DFT results

Formula	Symmetry	Method	Result
HfZrO₄	I4₁/a	HSE06@PBE	calculated direct gap Eg,dir 6.306 eV
Rb₄VS₄	P4̄3m	revPBE	N(E) within ~0.2 eV of EF 0.588 states/eV per atom; spin polarisation near the Fermi level 100 %; largest atomic spin magnetic moment 0.949 μ_B